Zr₂WVC₄ (R3m, No. 160)
functional: DFT-r2SCAN
average DOS within approximately ±0.2 eV of the Fermi level: 0.358 states/eV per atom

VIrGa (P6̄2m, No. 189), (101̄0) slab, t_film = 18.6 Å
functional: DFT-r2SCAN
remark: doubtful: the cells may be in different spin or electronic states, so their differences needn't come from the stated change
average DOS within approximately ±0.2 eV of the Fermi level: 0.669 states/eV per atom

La6GaSb2 (P-62m), (10-10) surface, 7.4 Å film
functional: DFT-HSE06
average DOS within approximately ±0.2 eV of the Fermi level: 1.464 states/eV per atom

Sc2SiSe (R-3m)
functional: DFT-r2SCAN
average DOS within approximately ±0.2 eV of the Fermi level: 0.186 states/eV per atom
mean Fermi speed: 5.525 10⁵ m/s